## (1 1 0)-oriented PPbSeY surface (P4/mmm), 11.8 Å film
PBE results
electron affinity χ: 3.27 eV

## berndtite (S2Sn) (P-3m1), 2D sheet, 1 layer
r²SCAN+D3(BJ) results
calculated bandgap: 1.90 eV
lab value: S2Sn (P-3m1): band gap 2.27 eV (monolayer)

## F8Ge2PbSn (P1)
rVV10 results
formation enthalpy: -2.35 eV/atom

## rutile O2Ru, substitutional chlorine on the oxygen site (Cl_O), 1 in 16
MACE-MPA-0 (machine-learned potential) results
substitution energy E_sub: 1.80 eV

## N2TaW (Imm2), neutral tantalum antisite on the tungsten site (Ta_W), 32-atom cell
PBE results
average outward displacement of the defect's nearest neighbors: 0.006 Å
maximum host-atom displacement: 0.011 Å

## Ge3N4 (P31c)
r2SCAN results
lattice constant a: 8.224 Å
unit cell dimension c: 5.946 Å
lab value: a = 8.202, c = 5.941 Å (α)

## PtTe2 (P-3m1), (10-10) surface, 14.0 Å film
LDA results
DOS within ~0.2 eV of EF: 0.398 states/eV per atom

## SnGeS4, Al substituting for Ge in a sheet, 25% Al
HSE06 results
remark: doubtful
electron affinity χ: 6.83 eV

## C15 MgZn2 (Fd-3m), Ga substituting for Zn, 1 in 16
PET-OMat-S (machine-learned potential) results
substitution energy E_sub: 0.24 eV

## Cd2MgTe3 (P3m1)
PBE results
formation enthalpy: -0.60 eV/atom

## Al8In2P5Sb5 (Cm)
PBE results
cell volume per atom: 26.2 Å3/atom

## MoN3W2 (P-6m2), neutral interstitial carbon (C_i), 24-atom cell, from the pure elements
MS2 results
remark: doubtful: it includes the strain energy of another functional's geometry
formation energy E_f: 4.05 eV

## (10-10)-oriented epsilon-NTa surface (P-62m), 12.0 Å film
PBEsol results
work function Φ: 4.44 eV
lab value: NTa (phase not stated): work function 4.3 eV (film, approximate, gate metal)

## AuInSn (C2/m)
PBE results
smallest interatomic separation: 2.858 Å

## ordered Sc0.5In0.5N (P4/mmm)
HSEsol results
calculated bandgap: 1.64 eV

## β-Li3PO4 (Pmn21), Na substituting for Li (site 1 of 2), 1 in 12
PET-OMat-S (machine-learned potential) results
substitution energy E_sub: 0.73 eV